DFT results

When ordered Ba0.5Ca0.5MgBi2 (space group Imma) is calculated with PBEsol, the energy of formation is -0.60 eV per atom.
When Ag4CaP2 (space group Cmmm) is calculated with MS-PBEl (remark: doubtful: it includes the strain energy of another functional's geometry), the energy of formation is -0.29 eV per atom.
We ran optB88-vdW on ordered In0.75Ga0.25P0.25Sb0.75 (space group Pm) (remark: doubtful: it includes the strain energy of another functional's geometry) and found that its energy of formation is -0.11 eV per atom.
We ran r2SCAN+D3(BJ) on SnIn2I6 (space group R3) and found that its energy of formation is -0.78 eV per atom.
When AlAg2F5 (space group Immm) is calculated with LDA (remark: doubtful: it includes the strain energy of another functional's geometry), the energy of formation is -2.38 eV per atom.
When Sr2Ca2Sb2Se (space group I4/mmm) is calculated with r2SCAN, the energy of formation is -1.45 eV per atom.
When PtCr2B2 (space group Immm) is calculated with r2SCAN+rVV10 (remark: not the ground state; doubtful: it includes the strain energy of another functional's geometry), the energy of formation is -0.11 eV per atom.
When Ag3Mg5 (space group Cmmm) is calculated with MACE-MPA-0 (machine-learned potential), the energy of formation is -0.18 eV per atom.
When AlMn3Nb2 (space group Cmmm) is calculated with PET-OMat-S (machine-learned potential), the energy of formation is -0.19 eV per atom.
We ran HSE06 on BaMgSi (space group P63/mmc) (remark: doubtful: it includes the strain energy of another functional's geometry) and found that its energy of formation is -0.35 eV per atom.
When TaVSiC3 (space group P3m1) is calculated with BLYP (remark: doubtful: it includes the strain energy of another functional's geometry), the energy of formation is -0.09 eV per atom.
We ran SevenNet-0 (machine-learned potential) on Ru3Mo2Co (space group P-6m2) and found that its energy of formation is 0.05 eV per atom.
We ran PBEsol on Ru4ReV5 (space group P4/mmm) and found that its energy of formation is -0.25 eV per atom.
When Ba2Tl2O5 (space group Ima2) is calculated with SCAN (remark: doubtful: it includes the strain energy of another functional's geometry), the energy of formation is -1.80 eV per atom.
We ran r2SCAN on Fe17Lu2 (space group R-3m) (remark: doubtful: it includes the strain energy of another functional's geometry) and found that its energy of formation is 0.06 eV per atom.
When Na3InCl6 (space group R-3) is calculated with PET-OMAD-S+D3(BJ) (machine-learned potential), the energy of formation is -1.64 eV per atom.